r2SCAN meta-GGA run on F diffusion along the coincidence interface of W(110) with N-terminated TiN(111), matched at 14:13 surface cells, rotated by 0.8°, TiN strained by 0.8% and -2.2% (remark: this method missed its lab check; an idealized interface; metastable, as the host can rebuild around the defect) finished: E_seg relative to the most stable bulk W site (negative = bound) = -3.82 eV
RPBE run on O segregated to the Σ3 (112)[1-10] coherent twin STGB in body-centred cubic W, solute coverage of 1.36 nm⁻² (remark: the same calculation in r2SCAN missed its lab check) finished: segregation energy at the most stable site, relative to the most stable site in bulk W (negative = bound) = -1.53 eV